Computed values

## tetragonal HfZr₄Ag (P4/mmm)
HSE results
mean density of states in a window of roughly ±0.2 eV centred on E_F: 0.862 states/eV per atom

## cubic RuIr₃ (Pm3̄m)
LDA results
mean density of states in a window of roughly ±0.2 eV centred on E_F: 0.957 states/eV per atom
avg. Fermi velocity v_F: 6.591 10⁵ m/s